Calculated properties

At the HSE06 hybrid DFT level, the (Sr_Hf–Sr_Hf) defect complex in HfO2 (hafnium oxide) [Pca21, no. 29] (charge -1, spin 1/2, about C1 symmetry, nucleus: O with 1 O at 2.06 Å, 2 Hf at 2.09 to 2.10 Å and 1 Sr at 2.33 Å, with the most spin) (remark: the electron may be partly the host's own) shows a ¹⁷O HFC principal value Aii (lowest in magnitude) of 39.7 MHz, a principal component of A(¹⁷O) with the second-largest magnitude of 40.8 MHz, a ¹⁷O A-tensor eigenvalue of largest magnitude of -254 MHz and an A_iso^core(¹⁷O) of 84.1 MHz.
At the LAK on r²SCAN geometries level, an H atom (neighbours Ga at 1.67 Å (which has 3 O), In at 1.84 Å (4 O); nearest O at 2.38 and 2.45 Å) at interstitial H (charge -1; as H on metal; nearest metals Ga at 1.7 Å, In at 1.8 Å, Ga at 2.7 Å, In at 3.1 Å and Ga at 3.3 Å) in In-Ga-O in the amorphous phase (In:Ga at. ratio 1:1) (remark: such values missed their lab check, which had only other elements; a learned potential made the glass; usually not the lowest form at this charge; includes a lasting rearrangement of the glass) shows a quadrupolar coupling C_Q(²H) of 0.091 MHz and an electric field gradient asymmetry parameter of 0.18.